Within HSEsol, PbZrO3 (lead(II) zirconate) in Amm2 is found to have a calculated Eg^dir of 3.885 eV.

ordered In1.5Al0.5O3 in R3 (+1.6% isotropic strain within the (0001) plane) was studied in PET-OMat-S (machine-learned potential), where its strain energy per atom equals 6.448 meV per atom and its mean in-plane stress (negative in compression) equals 5.321 GPa.

Within PET-MAD-S 1.6 (machine-learned potential), InGa2Sb3 in Imm2 is found to have a ΘD (elastic) of 227.3 K.

the magnesium nickel telluride MgNiTe4 in P2_1/c was studied in DFT (PBEsol), where its density of states within about 0.4 eV of the Fermi energy equals 0.511 states/eV per atom.